DFT results

## alpha-N2SZr2, +3% biaxial strain in the (0001) plane, other dimensions held
PBEsol results
average distance from each atom to its closest neighbor: 2.283 Å
shortest center-to-vertex distance in the S coordination polyhedron: 2.860 Å
d_max from S to its first coordination shell: 3.158 Å

## AlB2-type ZrB2 in P6/mmm, -2.4% biaxial strain in the (11-20) plane, other dimensions held
PBEsol results
average distance from each atom to its closest neighbor: 2.007 Å
shortest center-to-vertex distance in the B coordination polyhedron: 1.776 Å
d_max from B to its first coordination shell: 1.812 Å

## InSb in Pm-3m, on the lattice of RhIn
PBEsol results
average distance from each atom to its closest neighbor: 2.759 Å
avg. NN distance at the Sb site (8 neighbors): 2.759 Å

## zinc selenide (ZnSe), on the lattice of ZnS
PBEsol results
average distance from each atom to its closest neighbor: 2.317 Å
avg. NN distance at the Se site (4 neighbors): 2.317 Å

## strontium mercury oxide (SrHgO2) in R-3m, on the lattice of BaHgO2
PBEsol results
average distance from each atom to its closest neighbor: 2.168 Å
avg. NN distance at the Sr site (6 neighbors): 2.656 Å

## intermetallic LiCd in Fd-3m, on the lattice of LiAl
PBEsol results
average distance from each atom to its closest neighbor: 2.737 Å
avg. NN distance at the Cd site (8 neighbors): 2.737 Å

## BaCu2S2 in I4/mmm, +3% biaxial strain in the (001) plane, other dimensions held
PBEsol results
average distance from each atom to its closest neighbor: 2.575 Å
shortest center-to-vertex distance in the Cu coordination polyhedron: 2.394 Å
d_max from Cu to its first coordination shell: 2.394 Å

## intermetallic Ru2CuAl in I-4m2, on the lattice of Ag2CuAl
PBEsol results
average distance from each atom to its closest neighbor: 2.705 Å
avg. NN distance at the Ru site (12 neighbors): 2.758 Å

## intermetallic RhCu in P3m1, on the lattice of AlCu
PBEsol results
average distance from each atom to its closest neighbor: 2.574 Å
avg. NN distance at the Rh site (12 neighbors): 2.690 Å

## scandium indium nitride (ScInN2) in P4/mmm, +5.4% shear strain between [001] and [110]
r²SCAN results
average distance from each atom to its closest neighbor: 2.290 Å
shortest center-to-vertex distance in the In coordination polyhedron: 2.290 Å
d_max from In to its first coordination shell: 2.313 Å

## intermetallic Cu3Al in Pm-3n, on the lattice of Mo3Al
PBEsol results
average distance from each atom to its closest neighbor: 2.533 Å
avg. NN distance at the Cu site (14 neighbors): 2.859 Å

## scandium aluminum nitride (ScAlN2) in P4/nmm, +2.4% biaxial strain in the (001) plane, other dimensions held
r²SCAN results
average distance from each atom to its closest neighbor: 2.002 Å
shortest center-to-vertex distance in the Sc coordination polyhedron: 2.127 Å
d_max from Sc to its first coordination shell: 2.353 Å